hydroxylated monoclinic HfO2(-111) surface with 2.3 terminal and 2.3 bridging OH groups per nm², reaction O-H* + MoO2Cl2 → O-MoO2Cl* + HCl, lateral cell area: 1.31 nm² by r²SCAN+rVV10 -> Bader charge of the reacting O atom at the transition state -1.17 e, Bader charge of the reacting H atom at the transition state 0.61 e, Bader charge of the reacting Mo atom at the transition state 2.67 e, Bader charge of the reacting Cl atom at the transition state -0.70 e
methylated a-SiO2 slab modeling SiOCH, bearing 2.8 Si-CH3 groups and 1.4 OH groups per nm², reaction RuCpEt(CO)2 → Ru(C5H5)Et(CO)* + CO (RuCpEt(CO)2 = dicarbonyl(cyclopentadienyl)(ethyl)ruthenium), lateral cell area: 1.45 nm² by r²SCAN+rVV10 (remark: one patch of a glass that a learned potential made; the slab may have a lower form) -> Bader charge of the reacting O atom at the transition state -1.47 e, Bader charge of the reacting Ru atom at the transition state 0.86 e, Bader charge of the reacting C atom at the transition state 0.94 e
a-Al2O3 with a surface OH coverage of 7.2 per nm², reaction O-[C3H9Si]* + Mo(MeCp)(CO)2(NO) → O-Mo(CO)2(NO)* + [C3H9Si]MeCp (Mo(MeCp)(CO)2(NO) = dicarbonyl(methylcyclopentadienyl)(nitrosyl)molybdenum) at a full inhibitor layer of (dimethylamino)trimethylsilane (bound by SiMe3(NMe2) + H* → SiC3H9* + C2H7N; 2.7 per nm²), less one molecule per cell,, lateral cell area: 1.11 nm² by r²SCAN+rVV10 (remark: one patch of a glass that a learned potential made; the slab has a lower form) -> Bader charge of the reacting O atom at the transition state -1.61 e, Bader charge of the reacting Si atom at the transition state 2.90 e, Bader charge of the reacting Mo atom at the transition state 1.68 e, Bader charge of the reacting C atom at the transition state -0.33 e